Calculated properties

With HISS, we obtain for gold at the silicon position in 4H-SiC (h configuration on the Si sublattice, M(q = 0) = 3 μ_B, M(q = -1) = 2 μ_B) (remark: such values missed their lab check) an emission width at 0 K (electron capture at charge 0) of 0.31 eV and an emission width at 0 K (hole capture at charge -1) of 0.32 eV. Calculations on the boron-vacancy pair (B_Ga–V_Ga) in gallium nitride GaN (overall spin moment 1 μB when the defect charge is -2, 0 μB when it is -3) with DD-r2SCAN (remark: such values missed their lab check) yield an emission width at 0 K (hole capture at charge -3) of 0.43 eV. With DFT-HSE06, we obtain for interstitial gold in beta-Si3N4 (overall spin moment 1 μB when the defect charge is 0, 0 μB when it is -1) (remark: such values missed their lab check) an emission width at 0 K (electron capture at charge 0) of 0.60 eV and an emission width at 0 K (hole capture at charge -1) of 0.59 eV. Calculations on As on O's site in monoclinic HfO2 in P21/c (on the O site with 3 Hf neighbours at a mean 2.08 Å, net spin 1 μB at charge 0 and 0 μB at charge -1) with DFT-r2SCAN (remark: one charge is never the lowest (negative U); such values missed their lab check) yield an emission width at 0 K (electron capture at charge 0) of 0.48 eV. Calculations on iridium at the aluminum position in corundum (Al2O3) (overall spin moment 1 μB when the defect charge is +1, 0 μB when it is 0) with DD-r2SCAN (remark: such values missed their lab check) yield an emission width at 0 K (electron capture at charge +1) of 0.73 eV and an emission width at 0 K (hole capture at charge 0) of 0.73 eV. Calculations on interstitial hydrogen in hexagonal La2O3 in P-3m1 (total spin moment of 1 μB in the 0 charge state and 0 μB in the -1 charge state, with a metastable structure in the 0 charge state) with DD-r2SCAN (remark: one charge is never the lowest (negative U); the host also self-traps holes; such values missed their lab check) yield an emission width at 0 K (hole capture at charge -1) of 0.48 eV. With DD-r2SCAN, we obtain for interstitial Ti in diamond cubic Si in Fd-3m (net spin 3 μB at charge +1 and 2 μB at charge 0) (remark: this level is far from its measurements; such values missed their lab check) an emission width at 0 K (electron capture at charge +1) of 0.07 eV and an emission width at 0 K (hole capture at charge 0) of 0.09 eV. With HISS, we obtain for a vacancy in Ge (overall spin moment 1 μB when the defect charge is -3, 0 μB when it is -4) (remark: such values missed their lab check) an emission width at 0 K (hole capture at charge -4) of 0.06 eV. Calculations on copper at the hafnium position in hafnium zirconium oxide HfZrO4 in Pc (overall spin moment 3 μB when the defect charge is 0, 2 μB when it is -1) with HISS (remark: the same atoms are lower as another defect; the spin is unsure; a lower electronic state was found; such values missed their lab check) yield an emission width at 0 K (electron capture at charge 0) of 0.46 eV. With HISS, we obtain for interstitial hydrogen in zinc-blende SiGe (atomically ordered alloy, net magnetization 1 μB/cell (q = 0), 0 μB/cell (q = -1)) (remark: one charge is never the lowest (negative U); such values missed their lab check) an emission width at 0 K (electron capture at charge 0) of 0.19 eV and an emission width at 0 K (hole capture at charge -1) of 0.09 eV. Calculations on tungsten at the gallium position in gallium phosphide GaP (overall spin moment 2 μB when the defect charge is +1, 1 μB when it is 0) with DFT-r2SCAN (remark: such values missed their lab check) yield an emission width at 0 K (electron capture at charge +1) of 0.12 eV and an emission width at 0 K (hole capture at charge 0) of 0.12 eV. With HISS, we obtain for lead at the silicon position in quartz (SiO2) in P3_221 (overall spin moment 0 μB when the defect charge is 0, 1 μB when it is -1) (remark: such values missed their lab check) an emission width at 0 K (electron capture at charge 0) of 0.53 eV and an emission width at 0 K (hole capture at charge -1) of 0.61 eV. Calculations on tellurium at the oxygen position in monoclinic ZrO2 (O site type: 3 × Zr at mean 2.09 Å, spin polarization 0 μB at q = +2 and 1 μB at q = +1, metastable minimum used for q = +1) with DD-r2SCAN (remark: it has rearranged away from the named sites; one charge is never the lowest (negative U); the host also self-traps holes; such values missed their lab check) yield an emission width at 0 K (hole capture at charge +1) of 0.51 eV.